First-principles data

Within HSE06 on r2SCAN+rVV10 geometries, the (010) 180° DW in polar Pca21-phase HfO2 (Pbca-like wall (tetragonal pattern reversed, polar layers in register), -2% biaxial strain across the polar axis) (remark: not checked against measurements) is found to have a wall energy of -59.2 mJ/m² and a barrier for the whole wall to move one step (with oxygen crossing the cation plane) of 247.2 mJ/m².
the 180° domain wall on (010) in polar orthorhombic (Pca21) Hf0.5Zr0.5O2 (with the tetragonal pattern kept and the polar layers in register, cations ordered in planes that alternate along c, at -3% biaxial strain across the polar axis) was studied in r2SCAN+rVV10 (remark: not checked against measurements), where its wall energy equals 445 mJ/m², its barrier for the whole wall to move one step (with oxygen staying in its cation tetrahedron) equals 44.5 mJ/m², its field that removes the barrier for the whole wall to move at 0 K (with oxygen staying in its cation tetrahedron) equals 3.1 MV/cm, its change in polarization across the wall (with oxygen staying in its cation tetrahedron) equals 127.5 μC/cm² and its expansion across the wall equals 11 pm.
Within PBEsol on r2SCAN+rVV10 geometries, w-Al0.954Sc0.046N with a 180° domain wall on (10-10) (inversion domain boundary of zigzag IDB* type, one randomly generated alloy arrangement with 216 sites) (remark: not checked against measurements) is found to have a wall energy of 227 mJ/m² and a mean barrier for the wall to move one step, held flat of 480 mJ/m².
w-GaN with a 180° domain wall on (10-10) (zigzag polarity-inversion boundary (IDB*), +1% strain along both axes perpendicular to the polar axis) was studied in HSE06 on r2SCAN+rVV10 geometries (remark: not checked against measurements), where its wall energy equals 293.6 mJ/m² and its barrier for the whole wall to move one step equals 511.3 mJ/m².
the (010) 180° DW in polar Pca21-phase Hf0.889La0.056Ta0.056O2 (wall without reversal of the tetragonal pattern, polar layer facing polar layer, one random supercell of 216 sites) was studied in LDA on r2SCAN+rVV10 geometries (remark: not checked against measurements; a layer may have turned towards the monoclinic phase), where its wall energy equals 370 mJ/m².
Within HSE06 on r2SCAN+rVV10 geometries, the (010) 180° DW in polar Pca21-phase Hf0.625Zr0.375O2 (wall without reversal of the tetragonal pattern, polar layer facing polar layer, one random supercell of 216 sites) (remark: not checked against measurements) is found to have a wall energy of 325 mJ/m² and a mean barrier for the wall to move one step, held flat (with oxygen staying in its cation tetrahedron) of 50 mJ/m².
w-Ga0.750In0.250N with a 180° domain wall on (10-10) (inversion domain boundary of zigzag IDB* type, one randomly generated alloy arrangement with 216 sites) was studied in PBEsol on r2SCAN+rVV10 geometries (remark: not checked against measurements), where its wall energy equals 268 mJ/m² and its mean barrier for the wall to move one step, held flat equals 496 mJ/m².
the 180° domain wall on (100) in polar orthorhombic (Pca21) ZrO2 (with the tetragonal pattern reversed and the polar layers in register, at +2% biaxial strain across the polar axis) was studied in r2SCAN+rVV10 (remark: not checked against measurements), where its wall energy equals 316.1 mJ/m², its barrier for the whole wall to move one step (with oxygen crossing the cation plane) equals 16.3 mJ/m², its field that removes the barrier for the whole wall to move at 0 K (with oxygen crossing the cation plane) equals 1.7 MV/cm, its change in polarization across the wall (with oxygen crossing the cation plane) equals 139.9 μC/cm² and its expansion across the wall equals -12 pm.
w-InN with a 180° domain wall on (31-40) (an IDB* broken by a kink at every 3.5 cells, which steps forward by shifting these kinks along, with both directions across the polar axis strained by -2%) was studied in HSE06 on r2SCAN+rVV10 geometries (remark: not checked against measurements), where its wall energy equals 249.9 mJ/m² and its barrier for the whole wall to move one step equals 126.4 mJ/m².
the 180° domain wall on (010) in polar orthorhombic (Pca21) Hf0.964Y0.018Nb0.018O2 (with the tetragonal pattern reversed and the polar layers in register, which is locally Pbca, one random arrangement of 168 sites) was studied in r2SCAN+rVV10 (remark: not checked against measurements), where its wall energy equals -32 mJ/m².
Within HSE06 on r2SCAN+rVV10 geometries, w-Al0.917La0.083N with a 180° domain wall on (10-10) (inversion domain boundary of zigzag IDB* type, one randomly generated alloy arrangement with 216 sites) (remark: not checked against measurements) is found to have a wall energy of 156 mJ/m² and a mean barrier for the wall to move one step, held flat of 558 mJ/m².
Within r2SCAN+rVV10, w-GaP with a 180° domain wall on (11-20) ({11-20} inversion domain boundary, biaxially strained by -3% in the plane normal to [0001]) (remark: not checked against measurements) is found to have a wall energy of 381.3 mJ/m², a barrier for the whole wall to move one step of 344.9 mJ/m² and a change in polarization across the wall of 201.4 μC/cm².
Within r2SCAN on r2SCAN+rVV10 geometries, w-Zn0.583Mg0.417O with a 180° domain wall on (10-10) (inversion domain boundary of zigzag IDB* type, one randomly generated alloy arrangement with 216 sites) (remark: not checked against measurements) is found to have a wall energy of 149 mJ/m² and a mean barrier for the wall to move one step, held flat of 207 mJ/m².
Within LDA on r2SCAN+rVV10 geometries, w-AlN with a 180° domain wall on (31-40) (an IDB* broken by a kink at every 3.5 cells, which steps forward by shifting these kinks along, with both directions across the polar axis strained by +5%) (remark: not checked against measurements) is found to have a wall energy of 217.8 mJ/m² and a barrier for the whole wall to move one step of 72.8 mJ/m².
Within r2SCAN+rVV10, w-Al0.542Sc0.458N with a 180° domain wall on (11-20) (armchair-type inversion domain boundary, one disorder realization with 240 sites) (remark: not checked against measurements) is found to have a wall energy of 166 mJ/m² and a mean barrier for the wall to move one step, held flat of 117 mJ/m².
w-Al0.583In0.417N with a 180° domain wall on (10-10) (inversion domain boundary of zigzag IDB* type, one randomly generated alloy arrangement with 216 sites) was studied in LDA on r2SCAN+rVV10 geometries (remark: not checked against measurements), where its wall energy equals 258 mJ/m².
Within LDA on r2SCAN+rVV10 geometries, the 180° domain wall on (11-20) in R3c LiNb0.136Ta0.864O3 (the Y wall, one random arrangement of 220 sites) (remark: not checked against measurements) is found to have a wall energy of 70 mJ/m² and a mean barrier for the wall to move one step, held flat of 27 mJ/m².
the (110) boundary between ferroelectric domains with polarizations 180° apart in tetragonal KNbO3 (biaxially strained by -3% in the plane perpendicular to the polarization) was studied in GGA-PBEsol (remark: not checked against measurements), where its wall energy equals 50.7 mJ/m² and its change in polarization across the wall equals 129.2 μC/cm².
Within GGA-PBEsol, w-AlP with a 180° domain wall on (10-10) (zigzag polarity-inversion boundary (IDB*), +3% strain along both axes perpendicular to the polar axis) (remark: not checked against measurements) is found to have a wall energy of 155.4 mJ/m², a barrier for the whole wall to move one step of 349.0 mJ/m² and a change in polarization across the wall of 172.6 μC/cm².
the (110) boundary between ferroelectric domains with polarizations 180° apart in tetragonal BaTiO3 (with a and b clamped to SrTiO3) was studied in LDA on r2SCAN+rVV10 geometries (remark: not checked against measurements), where its wall energy equals 24.2 mJ/m².
Within PBEsol on r2SCAN+rVV10 geometries, the 180° domain wall on (10-10) in wurtzite Al0.667Sc0.167Ga0.167N (the zigzag inversion boundary IDB*, one random arrangement of 216 sites) (remark: not checked against measurements) is found to have a wall energy of 203 mJ/m² and a mean barrier for the wall to move one step, held flat of 413 mJ/m².
w-Al0.917Sc0.083N with a 180° domain wall on (21-30) (IDB* wall with one kink per 2.5 unit cells, moving by kink propagation, one random alloy configuration with 216 sites) was studied in r2SCAN+rVV10 (remark: not checked against measurements), where its wall energy equals 259 mJ/m².
w-Al0.083In0.917N with a 180° domain wall on (10-10) (inversion domain boundary of zigzag IDB* type, one randomly generated alloy arrangement with 216 sites) was studied in PBEsol on r2SCAN+rVV10 geometries (remark: not checked against measurements), where its wall energy equals 211 mJ/m² and its mean barrier for the wall to move one step, held flat equals 388 mJ/m².
the (010) 180° DW in polar Pca21-phase Zr0.821Ti0.179O2 (tetragonal distortion pattern reversed across the wall, polar layers aligned, Pbca-like at the wall, single random configuration of 168 sites) was studied in r2SCAN+rVV10 (remark: not checked against measurements), where its wall energy equals 15 mJ/m² and its mean barrier for the wall to move one step, held flat (with oxygen crossing the cation plane) equals 198 mJ/m².